Calculated properties

At the DFT (PBEsol) level, NaPrRuH$_6$ (space group #131) shows a reflectance at 589 nm of 19.56 %, an index of refraction at 589 nm of 2.553, an optical constant k at λ = 589 nm of 0.266, an index of refraction at 193 nm of 1.921 and an optical constant k at λ = 193 nm of 1.155.

At the r²SCAN+D3(BJ) level, C$_9$H$_5$N (space group #2) (under biaxial strain of +0.75% in the (001) plane) shows a longest H bond length in the first coordination shell of 1.085 Å and a strain component in the direction normal to (001) of -0.545 %.

According to vdW-DF, YAg$_2$Ga$_2$ (space group #139) (at 10 GPa) has a DOS near E$_F$ (about ±0.2 eV) of 0.507 states/eV per atom.

At the SevenNet-l3i5 (machine-learned potential) level, Al$_9$Y$_3$N$_2$ (space group #164) shows an enthalpy of formation of -0.4 eV atom⁻¹.

At the DFT-LDA level, SiN$_2$ (space group #205) (remark: doubtful) shows an electron effective mass m* of 0.52 m_0.

According to DFT (PBEsol), Zn3Al3Si2TaO14 (space group P321) has a V/N of 11 A^3/atom.

At the r2SCAN meta-GGA level, Ti$_4$MgSiC$_2$ (space group #187) shows a crystal density of 3.933 g/cm^3, a mean NN distance of 2.300 Å, an a-axis length of 3.072 Å, a lattice parameter c of 13.84 Å and an average of the 12 shortest interatomic distances from the Mg site of 3.109 Å.

At the r2SCAN meta-GGA level, HfNb$_{11}$ (space group #71) shows a DOS near E$_F$ (about ±0.4 eV) of 1.360 states/eV per atom.

According to revTPSS, AlRhCu$_2$Ni$_2$ (space group #44) (remark: doubtful: the average over energy may be far from the value at the Fermi level itself, and can even change the other way) has a DOS near E$_F$ (about ±0.2 eV) of 0.851 states/eV per atom.

At the HSE06 hybrid DFT level, NiPd$_4$In (space group #65) (at 1.5 GPa) shows a net magnetic moment μ of 0.2 Bohr magnetons per atom.

At the PET-OMat-S (machine-learned potential) level, ScNi$_2$Zn (space group #123) shows a wavenumber of the lowest-lying optical phonon at the Brillouin zone centre (negative if imaginary) of 155.2 cm-1.

According to r2SCAN meta-GGA, Co2In2Cu (space group R3m) (on the lattice of Co2Ag2Cu) (remark: doubtful: the cell isn't fully relaxed) has a net magnetic moment μ of 0.6 Bohr magnetons per atom.

At the HSE03 level, Pt$_7$Sn (space group #225) shows a calculated band gap of 0.0 eV.

At the vdW-DF2 level, Ti2MoWPt2Al10 (space group Fmm2) (at 5 GPa) shows a DOS near E$_F$ (about ±0.4 eV) of 0.550 states/eV per atom.

At the PET-OMat-S (machine-learned potential) level, VTiTaB$_3$ (space group #44) shows a V/N of 11 A^3/atom.

According to HSE12, Pt$_3$Ni$_2$ (space group #2) (ferromagnetic) has a DOS near E$_F$ (about ±0.2 eV) of 0.321 states/eV per atom, a spin polarization near E$_F$ of -17.64 % and a highest spin moment of any atom of 1.427 μB.

At the r2SCAN meta-GGA level, Ti$_3$ZrC$_4$ (space group #65) shows a V/N of 11 A^3/atom.

According to r2SCAN meta-GGA, PuRu$_2$Si$_2$ (space group #69) ((001)-plane biaxial strain: +3.6%, cell clamped out of plane) (remark: not the ground state) has a DOS near E$_F$ (about ±0.4 eV) of 0.683 states/eV per atom, a highest spin moment of any atom of 4.986 μB, a strain energy per atom of 48.92 meV/atom and a mean in-plane stress σ$_∥$ (positive = tensile) of 12.26 GPa.

At the DFT (PBEsol) level, Sr4MgZnSb4 (space group Cm) (+1.5% biaxial strain in the (001) plane, other dimensions held) shows a calculated band gap of 0.6 eV.

According to r2SCAN meta-GGA, Ba5LiZn4 (space group P4/mmm) has an enthalpy of formation of -0.1 eV atom⁻¹.

According to DFT (PBEsol), CaIn$_2$SiO$_6$ (space group #9) (under biaxial strain of -1.2% in the (001) plane) has a strain energy per atom of 2.007 meV/atom and a mean in-plane stress σ$_∥$ (positive = tensile) of -1.898 GPa.

At the DFT (PBEsol) level, Ga$_4$N$_2$PAs (space group #8) shows a DOS near E$_F$ (about ±0.2 eV) of 0.115 states/eV per atom.

According to DFT (PBEsol), WIrCo$_2$ (space group #63) (under biaxial strain of +0.8% in the (010) plane) has a DOS near E$_F$ (about ±0.2 eV) of 0.798 states/eV per atom, a spin polarization near E$_F$ of 0.91 %, a highest spin moment of any atom of 0.307 μB, a strain energy per atom of 3.049 meV/atom and a mean in-plane stress σ$_∥$ (positive = tensile) of 5.013 GPa.

According to GFN1-xTB (tight binding), RuIr$_8$ (space group #139) (uniaxially strained by +3% along [100]) has a V/N of 15 A^3/atom.